Task: estimate the DFT-HSE06 result for tetragonal intermetallic VW7 (P4/mmm).
Answer: lowest optical phonon at the zone centre (negative if imaginary) 130.6 cm⁻¹

Task: estimate the MACE-MPA-0 (machine-learned potential) result for tetragonal intermetallic ZrAlNi6 (P4/mmm).
Answer: lowest optical phonon at the zone centre (negative if imaginary) 117.9 cm⁻¹

Q: What does PET-OMat-S (machine-learned potential) give for orthorhombic intermetallic Fe5PtNi6 (Cmmm)?
A: The lowest optical phonon at the zone centre (negative if imaginary) is 121.1 cm⁻¹.

Task: estimate the MACE-MPA-0 (machine-learned potential) result for orthorhombic intermetallic AgPd4NiSn2 (Amm2).
Answer: lowest optical phonon at the zone centre (negative if imaginary) 34.37 cm⁻¹

Task: estimate the DFT-r2SCAN result for tetragonal intermetallic WAl3 (I4/mmm).
Answer: lowest optical phonon at the zone centre (negative if imaginary) 193.3 cm⁻¹

Q: What does SevenNet-0 (machine-learned potential) give for tetragonal BaPbMnZn2As2O2 (I4mm)?
A: The lowest optical phonon at the zone centre (negative if imaginary) is -44.84 cm⁻¹.

Task: estimate the PET-OMat-S (machine-learned potential) result for Nb3CoBi (P21/m).
Answer: lowest optical phonon at the zone centre (negative if imaginary) 72.58 cm⁻¹

Q: What does PET-MAD-S 1.6 (machine-learned potential) give for RaSr2PdO5 (Immm)?
A: The lowest optical phonon at the zone centre (negative if imaginary) is -238.9 cm⁻¹.

Task: estimate the DFT-r2SCAN result for CsCl-type RuGa (biaxially strained by -1.5% in the (001) plane) (remark: doubtful: the result may have an error that comes from the set-up or the analysis).
Answer: lowest optical phonon at the zone centre (negative if imaginary) 227.4 cm⁻¹

Q: What does DFT-PBEsol give for orthorhombic BaSrZr2O6 (barium strontium zirconium oxide) (Pmm2)?
A: The lowest optical phonon at the zone centre (negative if imaginary) is 47.43 cm⁻¹, the mean electronic relative permittivity is 4.768 and the long-wavelength refractive index (mean over directions) is 2.184.

Task: estimate the SevenNet-l3i5 (machine-learned potential) result for monoclinic LuGaO3 (lutetium gallium oxide) (C2/m).
Answer: lowest optical phonon at the zone centre (negative if imaginary) -57.24 cm⁻¹

Q: What does DFT-r2SCAN give for cubic intermetallic LiNbIrAl (F-43m)?
A: The lowest optical phonon at the zone centre (negative if imaginary) is 191.8 cm⁻¹.